Simulation summary

compound; symmetry; system; functional; result
ScGa3N4; Cm; bands: hse06, direction: fastest, kelvin: 300, field: 100, length: 50; ensemble Monte Carlo (on r2SCAN's valleys corrected by HSE06); "electron v_avg from x = 0 to 50 nm under an applied field of 100 kV/cm 2.15 10⁷ cm/s; longitudinal electron mobility (∥ E, Monte Carlo) 1700 cm2/V·s"
orthorhombic ScTi2N (100) surface; Cmmm; -; r2SCAN; specific surface energy 1.7 J m⁻²
tetragonal Pr2NbSbO8; I-4m2; -; r2SCAN; mean atomic volume 16 Å3/atom
hexagonal MgCu2; P63/mmc; -; r2SCAN; net magnetization 0.0 Bohr magnetons per atom